[r2SCAN+rVV10, corrected for spin-orbit coupling] Cs2NaBiCl6 (Fm-3m): heat of formation = -1.89 eV atom⁻¹
[rev-vdW-DF2] rock-salt RbBr (Fm-3m): computed electronic band gap = 4.12 eV [lab value: band gap 7.2 eV (rock salt, mostly low-temperature values)]